monoclinic strontium indium gallium silicide (Sr6InGa2Si3) (space group C2) was studied in MACE-MPA-0 (machine-learned potential), where its energy of formation equals -0.4 eV per atom.
tetragonal Ta-Zn-Ag compound TaZnAg (space group P4/nmm) was studied in HSE12, where its computed band gap equals 0.0 eV.
tetragonal Zn-In-Hg-Al compound Zn2InHgAl2 (space group P4mm) was studied in r2SCAN, where its density equals 7.353 g/cm³, its mean distance to the nearest neighbour equals 2.667 Å, its mean distance from In to its 13 nearest neighbours equals 3.163 Å and its mean distance from Hg to its 13 nearest neighbours equals 3.171 Å.
Within MS0, tetragonal Al3BP4 (space group P-4m2) is found to have an energy of formation of -0.6 eV per atom.
Within HSE06+BSE, rhombohedral cadmium indium hafnium oxide (CdIn2HfO6) (space group R3) is found to have a refractive index at 589 nm with excitons of 2.155.
cubic beryllium zinc boride (BeZnB) (space group F-43m) was studied in vdW-DF2, where its volume equals 11 Å³ per atom.
Within HSE06, rhombohedral niobium tungsten boride (Nb2WB6) (space group R-3m) is found to have a density of states within about 0.4 eV of the Fermi level of 0.326 states/eV per atom, a shear modulus (Hill average) of 191.0 GPa, a Young's modulus (Hill average) of 475.9 GPa, a highest zone-centre vibration of the computed cell of 861.5 cm⁻¹, a Poisson's ratio (Hill average) of 0.246 and a longitudinal speed of sound in a polycrystal of 7.963 km/s.
Within BEEF-vdW, orthorhombic cobalt boride (CoB) (space group Pnma) is found to have a lowest optical phonon at the zone centre (negative if imaginary) of 201.0 cm⁻¹.
rhombohedral Cd3Hg2SeTe4 (space group R3m) was studied in PET-OMat-S (machine-learned potential), where its elastic constant C44 equals 12.40 GPa, its Poisson's ratio (Hill average) equals 0.319, its longitudinal speed of sound in a polycrystal equals 2.923 km/s, its transverse speed of sound in a polycrystal equals 1.506 km/s and its elastic Debye temperature equals 153.1 K.
orthorhombic Au-Ni-Ag-In compound AuNiAgIn (space group F222) was studied in PBEsol, where its mean distance from Ni to its 12 nearest neighbours equals 2.827 Å.
orthorhombic ordered Rb0.75K0.25H (space group Cmmm) was studied in AM05 (remark: doubtful), where its hole mass (harmonic mean over directions) equals 0.958 m_e.
Within r2SCANh, monoclinic GaB3PAs3 (space group Cm) is found to have a computed smallest direct gap of 1.274 eV.
hexagonal Zr2N2Te (space group P63/mmc) (under 5 GPa pressure) was studied in HSE06, where its density of states within about 0.2 eV of the Fermi level equals 0.044 states/eV per atom.
Within PBEsol, cubic V-Ir compound VIr3 (space group Pm-3m) (+3% [001] uniaxial strain) (remark: doubtful) is found to have an energy relative to the unstrained cell of 15.98 meV/atom.
Within r2SCAN, tetragonal AgCuZnGeTe4 (space group I-4) (remark: without LO-TO splitting) is found to have a top optical phonon of 219 cm⁻¹.
Within DSH, orthorhombic CsH2SI (space group Pmma) is found to have a computed band gap of 6.6 eV.
Within PBEsol, cubic Cu-Zn-Bi compound CuZnBi (space group F-43m) is found to have an energy of formation of 0.1 eV per atom.
Within BLYP+D3(BJ), monoclinic In4B2N4AsP (space group Cm) (keeping the Ga4B2N4AsP lattice) is found to have a computed smallest direct gap of 0.517 eV.
Within r2SCAN, monoclinic In3GaP2As2 (space group Cm) is found to have a volume of 26 Å³ per atom.
Within r2SCAN, Li2PdGa (space group F-43m) is found to have a resistivity at 300 K of 9 μΩ cm.
tetragonal tungsten boride (W2B) (space group I4/mcm) (-1.5% biaxial strain parallel to (110)) was studied in r2SCAN, where its strain normal to the (110) plane equals 1.168 %.
Within PBEsol, pyrochlore Ca2Ta2O7 is found to have a lowest optical phonon at the zone centre (negative if imaginary) of 51.69 cm⁻¹, a mean electronic relative permittivity of 4.928, a long-wavelength refractive index (mean over directions) of 2.220 and a birefringence (extraordinary less ordinary index) of 0.000.
orthorhombic GaAlAsBi (space group Pmc21) was studied in TPSS (remark: doubtful: it includes the strain energy of another functional's geometry), where its energy of formation equals -0.1 eV per atom.
Within PBEsol, tetragonal hafnium vanadium nitride (HfV2N) (space group P4/nmm) (remark: without LO-TO splitting) is found to have a top optical phonon of 547 cm⁻¹.